PET-OMat-S (machine-learned potential) gives the Sr-Ru-Zn compound SrRuZn [P-6m2, hexagonal] a ΔEf of 0.22 eV/atom.